Calculated properties

| formula | symmetry | case | theory | remark | electron affinity χ [eV] | experiment |
|---|---|---|---|---|---|---|
| In2HfSiO7 | Cm | (010) surface plane, film 8.8 angstroms in thickness | DFT-HSE06 | - | 3.63 | - |
| BaSiF6 | R-3m | (11-20) surface plane, film 3.6 angstroms in thickness | DFT-PBEsol | - | 1.83 | - |
| Ga8Te3Se5 | Cm | two-dimensional structure, 1 ML | r2SCAN-L | doubtful | 3.86 | - |
| K6AsBi | P-6m2 | (11-20) surface plane, film 14.9 angstroms in thickness | HISS | - | 2.41 | - |
| Mo2SeTe3 | P2/m | two-dimensional structure, 4L | DFT-HSE06 | - | 4.05 | - |
| CaCuAs | P-6m2 | (11-20) surface plane, film 8.1 angstroms in thickness | r2SCAN+rVV10 | - | 3.55 | - |
| W2S3Te | C2/m | two-dimensional structure, 2L | r2SCAN+D3(BJ) | - | 3.36 | - |
| Ge2Si3 | C2/c | (001) surface plane, 12.4 Å layer with hydrogen surface passivation | DFT-PBEsol | - | 3.66 | - |
| HfZrS2Te2 | Cm | two-dimensional structure, 2L | HSE06+D3(BJ) | - | 4.87 | - |
| Tl2HSBr | P2_1/m | (100) surface plane, film 12.0 angstroms in thickness | HSEsol | - | 2.81 | - |
| Sr2CuO2Br | R-3m | (11-20) surface, 4.0 Å film | r2SCAN+SOC | - | 1.40 | - |
| Ga3PAs2 | Cmc2_1 | (110) surface plane, film 11.6 angstroms in thickness | DFT-PBEsol | - | 3.91 | - |
| Rb2CaCl2I2 | I4/mmm | (100) surface plane, film 8.0 angstroms in thickness | HSEsol | - | 1.56 | - |
| Ag2InGaTe4 | I-42m | (100) surface plane, film 12.5 angstroms in thickness | DFT-HSE06 | - | 3.81 | - |
| ZnTe | P4_2/mnm | (100) surface plane, film 7.4 angstroms in thickness | vdW-DF2 | - | 4.91 | ZnTe (zincblende, F-43m): electron affinity 3.53 eV (300 K) |
| Al5P3AsSb | R3m | (11-20) surface plane, film 6.0 angstroms in thickness | DFT-HSE06 | - | 4.90 | - |
| ZrPbO4 | I4_1md | (110) surface plane, film 9.8 angstroms in thickness | DFT-PBEsol | - | 6.45 | - |
| MgCd5Te6 | Cm | (010) surface plane, film 20.6 angstroms in thickness | DFT-r2SCAN | - | 3.94 | - |
| MgSb2F8 | - | neutral antimony-site vacancy in a sheet, 33 atoms/cell | DFT-r2SCAN | - | 7.61 | - |
| Cs3Rb2I5 | - | (100) slab, t_film ≈ 8 Å, surface ∥ parent {211}_cubic, outermost Cs → K | DFT-HSE06 | - | 2.04 | - |
| Sn2GeSe3 | P3m1 | (11-20) surface plane, film 8.2 angstroms in thickness | DFT-r2SCAN | - | 3.81 | - |
| Cd2SeTe | P4/nmm | (100) surface, 8.3 Å film | DFT-HSE06 | doubtful: this k-mesh is coarse for a metal | 3.61 | - |
| CaFAt | P4/nmm | two-dimensional structure, 3L | DFT (LDA) | - | 3.20 | - |
| Bi3SbTe6 | P2_1/m | (010) surface plane, film 8.6 angstroms in thickness | DFT-r2SCAN | - | 4.02 | - |
| thortveitite-type Sc2Ge2O7 | - | (110) surface plane, film 10.3 angstroms in thickness | DFT-r2SCAN | - | 2.86 | - |
| BeCdSe2 | Pmc2_1 | (010) surface plane, film 7.0 angstroms in thickness | DFT-PBEsol | - | 3.60 | - |
| HgZn4Te5 | Imm2 | (100) surface plane, film 8.7 angstroms in thickness | DFT-r2SCAN | - | 3.52 | - |
| LaOAt | - | selenium-on-oxygen substitution in a sheet, 1 in every 8 substituted | TASK | - | 2.30 | - |
| MgHgTe2 | Pmn2_1 | (100) surface plane, film 11.5 angstroms in thickness | WC | - | 3.79 | - |
| RbNaO | P4/nmm | (100) surface plane, film 4.0 angstroms in thickness | WC | - | 1.15 | - |
| BeHg5Te6 | Cm | (010) surface plane, film 13.5 angstroms in thickness | DFT-r2SCAN | - | 4.28 | - |
| InAl4AsSb4 | R3m | (11-20) surface plane, film 8.7 angstroms in thickness | r2SCAN+D3(BJ)-ATM | - | 4.03 | - |